| Crystal | Space group | Case | Theory | net magnetic moment μ [μB/atom] |
|---|---|---|---|---|
| Ni₄Cu₅(110) surface | I4/mmm, tetragonal | 10.5 Å film | DFT (r2SCAN) | 0.3 |
| TiCl₃ | C2/c, monoclinic | freestanding sheet, 2 layers | HSE12s | 0.2 |
| SrCa₅Ir₂O₁₂ | P1, triclinic | - | DFT (LDA) | 0.0 |
| Fe₃Pt₂Pd | P2/m, monoclinic | - | PBEsol+SOC | 1.6 |